Calculated properties

When WC-type VN [P-6m2] is calculated with GGA-PBE, the density is 6.271 g/cm³, the mean distance to the nearest neighbour is 2.062 Å, the lattice constant a is 2.740 Å, the lattice constant c is 2.646 Å and the mean distance from the V site to its 6 nearest neighbours is 2.062 Å. Experimentally, VN (cubic, Fm-3m) has a density of 6.08 g/cm³ (theoretical density).